| compound | theory | result |
|---|---|---|
| B in a film-side void at the a-Ti0.50Si0.50/Si interface (sample 23, site 1, neighbors: 2 Ti) | PET-MAD (a learned potential, unrelaxed) | E_seg (bulk → site) 0.427 eV |
| selenium replacing silicon at site 2 (surrounded by 2 Ti and 2 Si) in atomic plane 1 of sample 10 of an amorphous Ti0.50Si0.50 contact on silicon | PET-MAD (a learned potential, unrelaxed) | E_seg (bulk → site) -1.51 eV |
| P for Si in plane 4 (site 1, with 1 Ge and 3 Si as neighbours) at a contact of amorphous Ti0.50(Si,Ge)0.50 on Si0.5Ge0.5, sample 4 | r²SCAN (our DFT code, unrelaxed) | E_seg (bulk → site) -0.33 eV; electron SBH shift -0.572 eV |
| a-Ti0.33Si0.67/Si interface model 3 with As_Si in plane 3 (site 1, 4 Si in the first shell) | r²SCAN (VASP, relaxed) | E_seg (bulk → site) -0.444 eV; electron SBH shift -0.747 eV; volume expansion caused by the dopant 1.01 Å^3 |
| interstitial Sn in the amorphous film of an a-Ti0.50Si0.50/Si contact (site 1, 1 Ti and 8 Si neighbors, sample 1) | HSE06 (VASP, unrelaxed) | E_seg (bulk → site) 2.57 eV; electron SBH shift -0.0447 eV |
| sample 3 of the junction between amorphous Ti0.62(Si,Ge)0.38 and the underlying Si0.5Ge0.5 with one S atom in an interstice of the film (site 1, coordination shell of 2 Ti, 3 Ge and 2 Si) | PET-MAD (a learned potential, unrelaxed) | E_seg (bulk → site) 0.749 eV |
| substitutional Sb on Ge site 3 of plane 4, with 3 Ge and 1 Si nearest neighbors, in sample 9 of an amorphous Ti0.50(Si,Ge)0.50 contact to Si0.5Ge0.5 | r²SCAN (VASP, relaxed, spin orbit: False) | E_seg (bulk → site) -0.29 eV; electron SBH shift -0.545 eV; volume expansion caused by the dopant 13.2 Å^3 |
| indium replacing silicon at site 2 (surrounded by 1 Ti and 4 Si) in atomic plane 2 of sample 23 of an amorphous Ti0.50Si0.50 contact on silicon | r²SCAN (VASP, relaxed, spin orbit: False) | E_seg (bulk → site) -1.04 eV; electron SBH shift 0.0148 eV; volume expansion caused by the dopant 5.64 Å^3 |
| Ga for Si in plane 1 (site 2, with 2 Ti and 3 Si as neighbours) at a contact of amorphous Ti0.50Si0.50 on Si, sample 6 | r²SCAN (VASP, relaxed) | E_seg (bulk → site) -1.01 eV; electron SBH shift 0.0511 eV; volume expansion caused by the dopant 1.28 Å^3 |
| As_Ge substitutional defect with 1 Ti, 1 Ge and 3 Si nearest neighbors at site 4 in plane 3 of Si0.5Ge0.5/a-Ti0.33(Si,Ge)0.67 interface sample 4 | r²SCAN (VASP, relaxed) | E_seg (bulk → site) -0.301 eV; electron SBH shift -0.323 eV; volume expansion caused by the dopant 0.750 Å^3 |
| Ga_Si at the a-Ti0.50(Si,Ge)0.50/Si0.5Ge0.5 contact (sample 4, plane 3, site 1, neighbours: 3 Ge, 1 Si) | r²SCAN (VASP, relaxed) | E_seg (bulk → site) -0.569 eV; electron SBH shift 0.315 eV; volume expansion caused by the dopant -1.43 Å^3 |
| interstitial C in the amorphous film of an a-Ti0.50Si0.50/Si contact (site 1, 2 Ti and 2 Si neighbors, sample 7) | r²SCAN (VASP, relaxed) | E_seg (bulk → site) -1.15 eV; electron SBH shift -0.0844 eV; volume expansion caused by the dopant -4.26 Å^3 |
| B for Si in plane 1 (site 3, with 4 Ti and 2 Si as neighbours) at a contact of amorphous Ti0.50(Si,Ge)0.50 on Si0.5Ge0.5, sample 6 | PET-MAD (a learned potential, unrelaxed) | E_seg (bulk → site) 0.0877 eV |
| sulfur incorporated in the film on the Si site surrounded by 2 Ti and 3 Si atoms (site 1) in wide sample 3 of silicon contacted with amorphous Ti0.50Si0.50 | PET-MAD (a learned potential, unrelaxed) | E_seg (bulk → site) -1.28 eV |
| indium substituted for silicon at site 1 (next to 2 Ge and 2 Si) in atomic plane 3 of wide sample 1 of an amorphous Ti0.50(Si,Ge)0.50 contact on Si0.5Ge0.5 | PET-MAD (a learned potential, unrelaxed) | E_seg (bulk → site) 0.0509 eV |
| a-Ti0.50Si0.50/Si interface model 14 with P_Si in plane 2 (site 1, 4 Si in the first shell) | r²SCAN (VASP, relaxed) | E_seg (bulk → site) -0.672 eV; electron SBH shift -0.101 eV; volume expansion caused by the dopant -0.510 Å^3 |